IrO2 (100) on a LaRu2 (110) substrate by r2SCAN+rVV10 -> interfacial work of separation 4.11 J m-2, d_min (film–substrate) 1.95 angstrom, contact potential V_c 3.38 eV
PbSe (110) on a cubic CdSe (110) substrate by r2SCAN+rVV10 -> interfacial work of separation 0.80 J m-2, d_min (film–substrate) 2.68 angstrom, interface dipole -0.49 eV